DFT results

the Fe(CO)₄ + H₂O dissociation channel of the isolated Fe(CO)₄(OH₂) molecule was studied in B2GP-PLYP-D3(BJ)//ωB97X-D3(BJ) (remark: not checked against measurements; the double hybrid and the other functionals disagree; a ground state's spin is unsure; spin-contaminated), where its bond dissociation energy at 0 K equals 1.53 eV.

the gas-phase dissociation TaHF4 → TaHF3 + F was studied in PBE0-D3(BJ)//ωB97X-D3(BJ) (remark: not checked against measurements), where its bond dissociation energy at 0 K equals 5.94 eV.

Within r2SCAN-D4//ωB97X-D3(BJ), CoClBr → CoBr + Cl (gas phase) (remark: not checked against measurements) is found to have a bond dissociation energy at 0 K of 4.29 eV.

the gas-phase dissociation BMe3(NMe3) → BMe2(NMe3) + CH3 was studied in B2GP-PLYP-D3(BJ)//ωB97X-D3(BJ) (remark: not checked against measurements), where its bond dissociation energy at 0 K equals 3.95 eV.

CHF₂Br → CHFBr + F (gas phase) was studied in B2GP-PLYP-D3(BJ)//ωB97X-D3(BJ) (remark: not checked against measurements), where its bond dissociation energy at 0 K equals 4.93 eV.

the gas-phase dissociation Hf(NMe2)2(OEt) → Hf(NMe2)(OEt) + NMe2 was studied in ωB97M-V//ωB97X-D3(BJ) (remark: not checked against measurements), where its bond dissociation energy at 0 K equals 3.63 eV.

the gas-phase dissociation BMe(OMe) → B(OMe) + CH3 was studied in ωB97M-V//ωB97X-D3(BJ) (remark: not checked against measurements), where its bond dissociation energy at 0 K equals 2.28 eV.

Within CCSD(T)//ωB97X-D3(BJ), InH(NH₂)₂ → In(NH₂)₂ + H (gas phase) (remark: not checked against measurements) is found to have a bond dissociation energy at 0 K of 3.05 eV.

Within B2GP-PLYP-D3(BJ)//ωB97X-D3(BJ), the gas-phase dissociation TiCpF → TiCp + F (remark: not checked against measurements; a ground state's spin is unsure) is found to have a bond dissociation energy at 0 K of 6.74 eV.

the gas-phase dissociation SiEtCl3 → SiCl3 + C2H5 was studied in ωB97M-V//ωB97X-D3(BJ) (remark: not checked against measurements), where its bond dissociation energy at 0 K equals 3.93 eV.

Within B2GP-PLYP-D3(BJ)//ωB97X-D3(BJ), the SiCl₂ + AsH₃ dissociation channel of the isolated SiCl₂(AsH₃) molecule (remark: not checked against measurements) is found to have a bond dissociation energy at 0 K of 0.26 eV.

Within CCSD(T)//ωB97X-D3(BJ), the gas-phase dissociation IrOI → IrO + I (remark: not checked against measurements; some of this molecule's thresholds have a large triples correction; a ground state's spin is unsure) is found to have a bond dissociation energy at 0 K of 2.98 eV.

the gas-phase dissociation TaF4(OSiMe3) → TaF4 + OSiMe3 was studied in r2SCAN-D4//ωB97X-D3(BJ) (remark: not checked against measurements), where its bond dissociation energy at 0 K equals 5.37 eV.

Within B2GP-PLYP-D3(BJ)//ωB97X-D3(BJ), MoFCl₃ → MoFCl₂ + Cl (gas phase) (remark: not checked against measurements) is found to have a bond dissociation energy at 0 K of 3.43 eV.

Within B2GP-PLYP-D3(BJ)//ωB97X-D3(BJ), SnF(OH)₂ → Sn(OH)₂ + F (gas phase) (remark: not checked against measurements) is found to have a bond dissociation energy at 0 K of 2.78 eV.

Within PBE0-D3(BJ)//ωB97X-D3(BJ), the gas-phase dissociation SiCl3(Me-amd) → SiCl3 + Me-amd (Me-amd: N,N'-dimethylacetamidinato) (remark: not checked against measurements) is found to have a bond dissociation energy at 0 K of 4.19 eV.

the gas-phase dissociation Al(Me-amd) → Al + Me-amd (Me-amd: N,N'-dimethylacetamidinato) was studied in ωB97M-V//ωB97X-D3(BJ) (remark: not checked against measurements), where its bond dissociation energy at 0 K equals 4.41 eV.

IrI(CO)₃ → Ir(CO)₃ + I (gas phase) was studied in PBE0-D3(BJ)//ωB97X-D3(BJ) (remark: not checked against measurements), where its bond dissociation energy at 0 K equals 2.99 eV.

BF₂I → BFI + F (gas phase) was studied in CCSD(T)//ωB97X-D3(BJ) (remark: not checked against measurements), where its bond dissociation energy at 0 K equals 7.09 eV.

MoClBr₄ → MoClBr₃ + Br (gas phase) was studied in B2GP-PLYP-D3(BJ)//ωB97X-D3(BJ) (remark: not checked against measurements), where its bond dissociation energy at 0 K equals 1.53 eV.

the gas-phase dissociation SiI3 → SiI2 + I was studied in PBE0-D3(BJ)//ωB97X-D3(BJ) (remark: not checked against measurements), where its bond dissociation energy at 0 K equals 1.77 eV.

Within ωB97M-V//ωB97X-D3(BJ), the gas-phase dissociation PHCl2 → PHCl + Cl (remark: not checked against measurements) is found to have a bond dissociation energy at 0 K of 3.38 eV.

the gas-phase dissociation Nb(NtBu)H2 → NbH2 + NtBu was studied in CCSD(T)//ωB97X-D3(BJ) (remark: not checked against measurements; some of this molecule's thresholds have a large triples correction), where its bond dissociation energy at 0 K equals 5.99 eV.

Within CCSD(T)//ωB97X-D3(BJ), the gas-phase dissociation PH(OMe) → P(OMe) + H (remark: not checked against measurements) is found to have a bond dissociation energy at 0 K of 3.11 eV.

Within CCSD(T)//ωB97X-D3(BJ), the gas-phase dissociation V(O)H → VO + H (remark: not checked against measurements; some of this molecule's thresholds have a large triples correction) is found to have a bond dissociation energy at 0 K of 2.51 eV.

Within r2SCAN-D4//ωB97X-D3(BJ), MoO₂FCl → MoOFCl + O (gas phase) (remark: not checked against measurements) is found to have a bond dissociation energy at 0 K of 6.52 eV.

Within B2GP-PLYP-D3(BJ)//ωB97X-D3(BJ), the symmetric cleavage of gas-phase CF₂ICF₂I to give CF₂I + CF₂I (parent molecule: tetrafluoro-1,2-diiodoethane) (remark: not checked against measurements) is found to have a bond dissociation energy at 0 K of 3.56 eV.

WBr₅ → WBr₄ + Br (gas phase) was studied in ωB97M-V//ωB97X-D3(BJ) (remark: not checked against measurements), where its bond dissociation energy at 0 K equals 1.81 eV.

the gas-phase dissociation SiF(NHMe) → Si(NHMe) + F was studied in B2GP-PLYP-D3(BJ)//ωB97X-D3(BJ) (remark: not checked against measurements), where its bond dissociation energy at 0 K equals 6.26 eV.

Within B2GP-PLYP-D3(BJ)//ωB97X-D3(BJ), the gas-phase dissociation TiMe4 → TiMe3 + CH3 (remark: not checked against measurements) is found to have a bond dissociation energy at 0 K of 2.73 eV.

Within B2GP-PLYP-D3(BJ)//ωB97X-D3(BJ), the gas-phase dissociation SiF(OMe)3 → SiF(OMe)2 + OCH3 (remark: not checked against measurements) is found to have a bond dissociation energy at 0 K of 5.31 eV.

the gas-phase dissociation RhMeF → RhMe + F was studied in ωB97M-V//ωB97X-D3(BJ) (remark: not checked against measurements; a ground state's spin is unsure), where its bond dissociation energy at 0 K equals 3.88 eV.